{"compound": "methylated amorphous SiO2 (a model of SiOCH), with 2.8 Si-CH3 and 1.4 OH per nm²", "system": "dicarbonyl(cyclopentadienyl)cobalt adsorbed, 1.45 nm² cell, gas at 10 Pa", "method": "transition-state theory on optB88-vdW//r2SCAN+rVV10", "remark": "not checked against measurements; one patch of a glass that a learned potential made; the slab may have a lower form", "log₁₀ of the equilibrium fractional surface coverage of the undissociated molecule at 250 °C, reactions excluded": -5.4}
{"compound": "bare Ru(0001)", "system": "HfCl4 adsorbed on a full inhibitor layer of pyridine (bound by pyridine → pyridine*; 2.5 per nm²), 1.57 nm² cell, gas at 10 Pa", "method": "transition-state theory on r2SCAN+rVV10", "remark": "not checked against measurements; the inhibitors move aside, over an unknown barrier; with estimated vibrations", "log₁₀ of the equilibrium fractional surface coverage of the undissociated molecule at 250 °C, reactions excluded": -0.3}
{"compound": "clean W(110)", "system": "Mo(CO)6 adsorbed on a full inhibitor layer of 1-hexyne (bound by BuCCH → C6H9* + ½ H2; 5.4 per nm²), less one molecule per cell,, surface cell area 1.48 nm², p = 10 Pa", "method": "transition-state theory on optB88-vdW//r2SCAN+rVV10", "remark": "not checked against measurements; its electronic state is in doubt; with estimated vibrations", "log₁₀ of the equilibrium fractional surface coverage of the undissociated molecule at 250 °C, reactions excluded": -7.5}
{"compound": "β-phase Si3N4(0001) covered by 6.0 OH and 6.0 NH per nm²", "system": "butanethiol adsorbed, surface cell area 1.50 nm², p = 10 Pa", "method": "transition-state theory on optB88-vdW//r2SCAN+rVV10", "remark": "not checked against measurements; the slab has a lower form", "log₁₀ of the equilibrium fractional surface coverage of the undissociated molecule at 250 °C, reactions excluded": -6.9}